amorphous Si₃N₄ with surface densities of 4.3 NH₂ and 4.3 NH per nm², reaction N-H* + Hf(NMe2)4 → N-Hf(NMe2)3* + HNMe2 (Hf(NMe2)4 = tetrakis(dimethylamido)hafnium) at a full inhibitor layer of butylamine (bound by BuNH2 → C4H11N*; 1.7 per nm²), less one molecule per cell,, 1.16 nm² surface unit cell, gas-phase pressure of 10 Pa / transition-state theory on ωB97M-V//r2SCAN+rVV10 (remark: not checked against measurements; its edge-sharing tetrahedra may be unusually reactive; one patch of a glass that a learned potential made; the slab has a lower form; with estimated vibrations) / log10 of the site-normalized net reaction rate in s⁻¹ at 150 °C, with competing channels neglected: 4.1 / log10 of the site-normalized net reaction rate in s⁻¹ at 250 °C, with competing channels neglected: 4.1 / log10 of the site-normalized net reaction rate in s⁻¹ at 350 °C, with competing channels neglected: 3.5
polar orthorhombic (Pca21) HfO2 with Zr on 50% of the cation sites, with the dopants filling adjacent cation planes in turn, normal to the polar phase's b axis, stress-free, Hf16Zr16O64 cell, single domain, axis 1 the long one and 3 along the polarization as counted from fluorite / r2SCAN (remark: not checked against measurements) / piezoelectric strain constant d33: -1.8 pm/V / piezoelectric strain constant d31: -3.7 pm/V / piezoelectric strain constant d32: -2.2 pm/V / piezoelectric strain constant d15: -3.3 pm/V / piezoelectric strain constant d24: 7.4 pm/V / effective d33,f of a film clamped by its substrate, along c: -3.50 pm/V
fluorinated anatase TiO₂ (101) slab with 10.3 F atoms per square nanometre, ligand transfer F* + TiCl4 → Cl* + TiFCl3, which hands Cl to a top Ti atom (originally bonded to 4 O and 2 F), surface unit cell of 1.16 nm² / r2SCAN+rVV10 (remark: this method missed its lab check on barriers; a lower path may exist) / activation energy from the adsorbed state: 0.76 eV / transition-state energy relative to the separated reactants: 0.37 eV / reverse barrier from the adsorbed products: 0.80 eV / effective barrier including desorption, defined as the largest rise from any state to a later state: 0.76 eV
2H-MoSe₂, substitutional indium on the molybdenum site / DD-RSH-CAM (remark: this method missed its lab check) / upper limit of the stable charge-state range: 0.00 e / lower limit of the stable charge states: -2 e
GaAs(100)-(2×2), ending in As-S pairs, surface S atom (bonded to As and 2 Ga; 0.4 Å below the surface's top heavy atom; one of 4 alike) / r2SCAN+rVV10 / S–As bond length: 2.36 Å / S–Ga bond length: 2.44 Å
AlCl₃ + BH₃ → AlHCl₂ + BH₂Cl (gas-phase ligand exchange) / collision-limit rate theory on r2SCAN-D4//ωB97X-D3(BJ) (remark: not checked against measurements; no saddle was found, and the real rate may be far lower) / log10 of the upper-bound bimolecular rate constant in cm³/(molecule·s) at 100 °C (high-pressure limit): -14.7 / log10 of the upper-bound bimolecular rate constant in cm³/(molecule·s) at 200 °C (high-pressure limit): -13.3 / log10 of the upper-bound bimolecular rate constant in cm³/(molecule·s) at 300 °C (high-pressure limit): -12.4 / log10 of the upper-bound bimolecular rate constant in cm³/(molecule·s) at 400 °C (high-pressure limit): -11.7
isolated Cl⁰–I⁰ atom pair, lowest electronic state found, unrestricted calculation / scalar-relativistic r2SCAN / total spin squared ⟨S²⟩ at an interatomic distance of 2 Å: 0.00 / total spin squared ⟨S²⟩ at an interatomic distance of 2.2 Å: 0.00
AlN (#186), N knock-on, wurtzite lattice, 4 Al nearest neighbours, simulation cell of 192 atoms at 0 K, initial velocity at roughly 3° to [000-1] and 3° to the direction towards a bonded neighbour, along a line passing 0.1 Å from the Al atom 1.9 Å in front / r2SCAN molecular dynamics (remark: not checked against measurements) / threshold displacement energy for any permanent damage: 112.0 eV / displacement threshold T_d for generating any Frenkel pair: 112.0 eV
H atom transfer from adsorbed CHCHCHCHC to the Al-terminated θ-CuAl₂(001) surface, leaving CHCCHCHC* / harmonic transition-state theory on r2SCAN+rVV10//rev-vdW-DF2 (remark: the same calculation in rev-vdW-DF2 missed its lab check on barriers) / log10 of the forward rate constant in s⁻¹ at 200 °C: 8.8 / log10 of the forward rate constant in s⁻¹ at 300 °C: 9.6 / log10 of the forward rate constant in s⁻¹ at 400 °C: 10.1 / log10 k_b (s⁻¹ per site, unit coverages) at 300 °C: 7.0
MoO₂Cl₂* + H* → MoO₂Cl* + HCl* on Si-terminated tetragonal MoSi₂(112) / r2SCAN+rVV10//rev-vdW-DF2 (remark: the same calculation in rev-vdW-DF2 missed its lab check; a lower path, on which other bonds change too, may exist; only an estimate, as no saddle converged) / activation energy E_a (reference: reactants adsorbed separately): 2.17 eV
MoO₂(C₂O₄)₂²⁻ (aq), distorted octahedral, singlet, ligand bound by 4 carboxyl O; ligand, in any protonation state: oxalate / ωB97M-V/SMD//B3LYP-D4 with no outer waters / HOMO level: -10.124 eV / E(LUMO) (may correspond to a diffuse state): -0.357 eV / continuum solvation free energy ΔG_solv: -676.3 kJ mol⁻¹ / μ (center-of-mass origin): 7.62 D
isolated Ni⁰–Pd⁰ atom pair, lowest state found, impact parameter b = 0, vs. E_cm / scalar-relativistic ωB97M-V (remark: not checked against measurements) / apsis of the collision at 1 eV: 1.817 Å / apsis of the collision at 3 eV: 1.708 Å / apsis of the collision at 10 eV: 1.521 Å / apsis of the collision at 30 eV: 1.303 Å / apsis of the collision at 100 eV: 1.050 Å / apsis of the collision at 300 eV: 0.821 Å
antiparallel-stacked heterobilayer of ZrS₂ atop GaSe with the stacking sequence AbbA BaC, stacking sequence read from the bottom up, capital letters denote anions, lattice-matched by strain / LDA (remark: not checked against measurements) / vertical separation between the closest atomic planes of neighboring layers: 3.020 Å / out-of-plane potential difference (top minus bottom, in vacuum): -94.1 mV / rigid-layer shear (C) mode frequency: 12.5 1/cm / interlayer breathing mode of rigid layers: 33.0 1/cm
the aqueous oxidation of the Si-Ge bond of Si(GeH3)(OH)2-GeH3 (a cluster model of SiGe) by H2O2 with HCl, 3 further explicit waters, etchant at 1 mol/L, its parts already together, multistep oxidation / PBE0-D3(BJ)/SMD//B3LYP-D4 (remark: this method missed its lab check; ωB97M-V's barriers for Ge and SiGe are far above those from measured etch rates) / Δ‡G at 25 °C (greatest increase from the reactants or any preceding local minimum): 78.8 kJ mol⁻¹ / log10(k_Eyring/s⁻¹) per bond at 25 °C with 1 mol/L pre-associated etchant: -1.0
HF/Si(100) at a coverage of 5.1 HF per nm² (starting from the clean p(2×2) buckled-dimer surface), recoil ejection of F from the surface, 1.18 nm² slab at 0 K, outermost F launched along the outward normal, 1 bond to substrate Si / PBEsol on r2SCAN geometries (remark: the same calculation in r2SCAN missed its lab check on differences between elements' cohesive energies) / rigid dissociation energy for loss of neutral F (no atoms relaxed): 6.54 eV
gas-phase dissociative electron attachment e⁻ + Ta(NtBu)(OH) → Ta(OH)⁻ + NtBu / B2GP-PLYP-D3(BJ)//ωB97X-D3(BJ) (remark: not checked against measurements) / thermochemical threshold at 0 K: 5.98 eV
Si₃H₈ adsorbed on Si-terminated t-WSi₂(112) / optB88-vdW//rev-vdW-DF2 (remark: the same calculation in rev-vdW-DF2 missed its lab check) / E_ad (negative = bound): -0.64 eV / formation energy w.r.t. SiH₄(g) + H₂(g): -0.44 eV
the reaction SiH2F2* → SiH2F* + F* on Mo(321) / optB88-vdW//rev-vdW-DF2 (remark: not checked against measurements) / Δ_rE for separately adsorbed species: -1.07 eV
isolated B⁰–Au⁰ atom pair, lowest electronic state found, relative to the separated-atom limit / scalar-relativistic CCSD(T) (remark: not checked against measurements) / interaction energy ΔE_int at 0.2 Å: 6267.5 eV / interaction energy ΔE_int at 0.25 Å: 3861.9 eV / interaction energy ΔE_int at 0.3 Å: 2539.1 eV / interaction energy ΔE_int at 0.35 Å: 1723.6 eV / interaction energy ΔE_int at 0.4 Å: 1201.0 eV / interaction energy ΔE_int at 0.45 Å: 860.6 eV
O₃ on an aminated monoclinic HfO₂(001) slab with 3.8 bridging NH₂ and 3.8 bridging OH per nm², molecular adsorption, coverage 0.95 nm⁻² / rev-vdW-DF2//r2SCAN+rVV10 (remark: not checked against measurements; the surface is metastable, as it has a lower form; at best metastable, as a reacted form is lower in r2SCAN+rVV10; a bond of the surface opens) / energy of adsorption, negative when adsorption is favorable: -0.98 eV
S on the Co site at the coincidence interface between CoAl(110) and Si-terminated 3C-SiC(111), most stable solute position, Γ = 1/0.90 atoms/nm², 8:11 interface supercell, twisted by 12.4°, SiC lattice strained 3.1% and -3.3% / r2SCAN (remark: an idealized interface, with no sites tried inside the SiC; the host has moments that may be an artifact; the interface was relaxed in a higher electronic state) / S solute Voronoi volume: 14.3 Å^3
surface reaction W(CH₃)Cl₅* + H* ⟶ WCl₅* + CH₄* on the W(110) slab / rev-vdW-DF2 (remark: this method missed its lab check; the path may rise further; the barrier may be far too high, as the path may not begin at the reactant's lowest pose; only an estimate, as no saddle converged) / activation energy E_a (reference: reactants adsorbed separately): 0.35 eV
Pt(MeCp)Me3 adsorbed on Ru(0001), with a quarter layer of O in hcp hollows (2×2), coverage 0.99 per nm², intact / rev-vdW-DF2 (remark: partly dissociated, with a bond stretched by over 18%) / length of the shortest adsorbate-to-surface C-Ru bond: 2.21 Å
the reaction SiI3* → SiI2* + I* on Si-terminated TiSi(210) (axes b < c < a) / harmonic transition-state theory on rev-vdW-DF2 (remark: this method missed its lab check on barriers; an adsorbate has partly split; further bonds break past the saddle) / log10 of the forward rate constant in s⁻¹ at 200 °C: 11.8 / log10 of the forward rate constant in s⁻¹ at 300 °C: 11.9 / log10 of the forward rate constant in s⁻¹ at 400 °C: 11.9